Br-passivated 2×1 Si(100) surface with each dimer atom capped by a single Br, one impact of a neutral 25 eV Xe atom, incident along the normal, aimed at a point 0.1 Å from the highest Si atom, on a line that passes 0.77 Å from Br 2.1 Å above the top and 0.10 Å from Si at the top, slab at 0 K / r²SCAN molecular dynamics (remark: not checked against measurements; one trajectory, not a mean) / number of the slab's bonds left broken (between the atoms that remain, after relaxing) 2 / number of new bonds in the slab (between the atoms that remain, after relaxing) 4
m-HfO2(-111) fluorinated to 18.3 F atoms/nm², one impact of a neutral 25 eV Ne atom, incident along the normal, aimed at a point 0.1 Å from the highest Hf atom, on a line that passes 0.54 Å from F 1.8 Å above the top and 0.10 Å from Hf at the top, slab at 0 K / r²SCAN molecular dynamics (remark: not checked against measurements; one trajectory, not a mean) / number of the slab's bonds left broken (between the atoms that remain, after relaxing) 8 / number of new bonds in the slab (between the atoms that remain, after relaxing) 8
pristine tungsten (110) surface, one impact of a neutral 25 eV Xe atom, incident along the normal, aimed at a point 0.1 Å from the highest W atom, on a line that passes 0.10 Å from W at the top and 1.48 Å from W 2.1 Å below the top, slab at 0 K / r²SCAN molecular dynamics (remark: not checked against measurements; one trajectory, not a mean) / number of the slab's bonds left broken 0.00